Simulation summary

Within r2SCAN meta-GGA, Os hopping between interstitial positions in cubic Ni<sub>3</sub>Si (Pm-3m) is found to have a Bader charge of Os (in the lowest state) of -0.67 e, a magnetic moment of Os (in the lowest state) of 0 μB, a relaxation volume (in the lowest state) of 23.7 Å³, a shortest Os-Ni distance (in the lowest state) of 2.47 Å and a shortest Os-Si distance (in the lowest state) of 2.51 Å.